First-principles data

Crystal  Case  Theory  Remark  Result
α-cristobalite SiO2(101) surface with 4.9 single silanol groups/nm²  reaction O-W(NtBu)2(NMe2)* + H → O-W(NtBu)2* + HNMe2 (ligand's removal by a hydrogen atom; following O-H* + W(NtBu)2(NMe2)2 → O-W(NtBu)2(NMe2)* + HNMe2; the grafted W is bonded to one O of the surface), 1.63 nm² cell  HSE06-D3(BJ)//r2SCAN+rVV10  -  theoretical gap of the thin slab with its surface states (before the step) 5.09 eV; highest occupied level of the slab (before the step, relative to vacuum) -6.15 eV; lowest unoccupied level of the slab (before the step, relative to vacuum) -1.06 eV; theoretical gap of the thin slab with its surface states (at the transition state) 2.36 eV; theoretical gap of the thin slab with its surface states (after the step, with any gaseous product gone) 3.30 eV; highest occupied level of the slab (after the step, with any gaseous product gone, relative to vacuum) -5.94 eV
Ge(100)-(2×1):H with one H per dimer atom  etch step (*Ge)2(*GeH)Ge• + PF5(g) → (*Ge)2(*GeH)GeF + PF4(g) (the dangling bond taking F from PF5), 1.28 nm² cell  r2SCAN+rVV10  a state is metallic, and so sensitive to the k-mesh; its k-points omit Γ, so the gap may be too wide; other bonds change too  theoretical gap of the thin slab with its surface states (at the transition state) 0.00 eV
clean GaP(001)-2×4 with mixed dimers  reaction Si2H6(g) → SiH3* + SiH3* (dissociative adsorption; SiH3 goes to the Ga atom and SiH3 to the P atom) at the two atoms of one dimer (bare Ga and bare P), 2.36 nm² cell  r2SCAN+rVV10  its k-points omit Γ, so the gap may be too wide  theoretical gap of the thin slab with its surface states (before the step) 1.48 eV; theoretical gap of the thin slab with its surface states (at the transition state) 1.02 eV
H-terminated Si(110) (one H per surface Si atom)  etch step (*Si)(*SiH)SiF2 + HF(g) + HF(g) → (*Si)SiF3 + *SiH2 + HF(g) (HF breaking the Si-Si chain bond, with a second HF as the proton's relay; once the site has reacted with 1 HF), 1.25 nm² cell  HSE06-D3(BJ)//r2SCAN+rVV10  its k-points omit Γ, so the gap may be too wide  theoretical gap of the thin slab with its surface states (before the step) 2.49 eV; highest occupied level of the slab (before the step, relative to vacuum) -5.75 eV; lowest unoccupied level of the slab (before the step, relative to vacuum) -3.26 eV
bare GaAs(110)  etch step (*As)2(*AsH)GaBr → the surface without it + GaBr(g) (GaBr leaving; once the site has reacted with 1 HBr), 1.35 nm² cell  HSE06-D3(BJ)//r2SCAN+rVV10  a structure isn't fully relaxed; it's only for a move to another site; its electronic state is in doubt; its k-points omit Γ, so the gap may be too wide; the saddle may be that of another motion  theoretical gap of the thin slab with its surface states (at the transition state) 0.40 eV
β-Si3N4(0001) with 6.0 Si-H and 6.0 NH per 100 Å²  etch step (*N)2(*NH)SiH + HF(g) + H2O(g) → (*N)(*NH)SiHF + *NH + H2O(g) (HF breaking the Si-N back bond (to *N), with H2O as the proton's relay), 1.50 nm² cell  HSE06-D3(BJ)//r2SCAN+rVV10  -  theoretical gap of the thin slab with its surface states (before the step) 4.92 eV; highest occupied level of the slab (before the step, relative to vacuum) -5.74 eV; lowest unoccupied level of the slab (before the step, relative to vacuum) -0.82 eV; theoretical gap of the thin slab with its surface states (after the step, with any gaseous product gone) 4.95 eV; highest occupied level of the slab (after the step, with any gaseous product gone, relative to vacuum) -5.80 eV; lowest unoccupied level of the slab (after the step, with any gaseous product gone, relative to vacuum) -0.86 eV
bare AlN(11-20)  reaction N2H4(g) → N2H3* + H* (dissociative adsorption; N2H3 goes to the Al atom and H to the N atom) at two bonded surface atoms (bare Al and bare N), 1.07 nm² cell  HSE06-D3(BJ)//r2SCAN+rVV10  its k-points omit Γ, so the gap may be too wide  theoretical gap of the thin slab with its surface states (before the step) 4.75 eV; highest occupied level of the slab (before the step, relative to vacuum) -6.55 eV; lowest unoccupied level of the slab (before the step, relative to vacuum) -1.80 eV; theoretical gap of the thin slab with its surface states (at the transition state) 4.48 eV; theoretical gap of the thin slab with its surface states (with the products adsorbed) 4.35 eV
amorphous Si2N2O with NH2, OH and NH surface densities of 1.7, 3.4 and 3.4 nm⁻², respectively  etch step (*O)SiF3 + HF(g) + HF(g) → *OH + HF(g) + SiF4(g) (HF breaking the last Si-O back bond, with a second HF as the proton's relay; once the site has reacted with 2 HF; the site also has a dative bond to *NH2), at the Si that starts bonded to F at 1.64, F at 1.64, F at 1.67, N at 1.75 and O at 1.77 Å, whose 1.77 Å bond breaks, 1.18 nm² cell  HSE06-D3(BJ)//r2SCAN+rVV10  its edge-sharing tetrahedra may be unusually reactive; one patch of a glass that a learned potential made; one site of one small amorphous model; the reference surface relaxed to a lower form; the surface is metastable, as it has a lower form  theoretical gap of the thin slab with its surface states (after the step, with any gaseous product gone) 4.93 eV; highest occupied level of the slab (after the step, with any gaseous product gone, relative to vacuum) -5.92 eV; lowest unoccupied level of the slab (after the step, with any gaseous product gone, relative to vacuum) -0.99 eV
amorphous Al2O3 (bare surface)  etch step *AlBr + HBr(g) → *AlBr-Br + H (on 1 Br) (HBr splitting its H-Br bond; once the site has reacted with 1 HBr), at a site with one Al that starts bonded to O at 1.71, O at 1.79, O at 1.82 and Br at 2.27 Å, 1.11 nm² cell  HSE06-D3(BJ)//r2SCAN+rVV10  one patch of a glass that a learned potential made  theoretical gap of the thin slab with its surface states (before the step) 4.83 eV; highest occupied level of the slab (before the step, relative to vacuum) -7.75 eV; lowest unoccupied level of the slab (before the step, relative to vacuum) -2.92 eV; theoretical gap of the thin slab with its surface states (at the transition state) 4.95 eV
H-terminated Si0.5Ge0.5(100)-(2×1) with one H per dimer atom  etch step (*Ge)(*Si)GeF2 + HF(g) + H2O(g) → (*Si)GeF3 + *GeH + H2O(g) (HF breaking the Ge-Ge back bond, with H2O as the proton's relay; once the site has reacted with 1 HF), at the Ge that starts bonded to F at 1.75, F at 1.77, Si at 2.39 and Ge at 2.42 Å, whose 2.42 Å bond breaks, 1.22 nm² cell  HSE06-D3(BJ)//r2SCAN+rVV10  its k-points omit Γ, so the gap may be too wide; one random arrangement of the alloy  theoretical gap of the thin slab with its surface states (before the step) 2.13 eV; highest occupied level of the slab (before the step, relative to vacuum) -5.65 eV; lowest unoccupied level of the slab (before the step, relative to vacuum) -3.52 eV; theoretical gap of the thin slab with its surface states (at the transition state) 1.87 eV; theoretical gap of the thin slab with its surface states (after the step, with any gaseous product gone) 2.22 eV; highest occupied level of the slab (after the step, with any gaseous product gone, relative to vacuum) -5.89 eV
hydroxylated monoclinic ZrO2(-111), with 2.3 terminal OH, 2.3 bridging OH and 2.3 H2O per nm²  reaction O-H* + Si2Cl6 → O-Si(SiCl3)Cl2* + HCl (first ligand exchange; SiCl3 = trichlorosilyl), 1.33 nm² cell  HSE06-D3(BJ)//r2SCAN+rVV10  -  theoretical gap of the thin slab with its surface states (before the step) 5.58 eV; highest occupied level of the slab (before the step, relative to vacuum) -7.37 eV; lowest unoccupied level of the slab (before the step, relative to vacuum) -1.79 eV
bare WZ ZnO (10-10) surface  etch step (*Cl)2(*O)2(*OH)Zn → the surface without it + ZnCl2(g) (ZnCl2 leaving; once the site has reacted with 2 HCl), 1.34 nm² cell  HSE06-D3(BJ)//r2SCAN+rVV10  the saddle covers only part of the step; the saddle may be that of another motion  theoretical gap of the thin slab with its surface states (at the transition state) 2.53 eV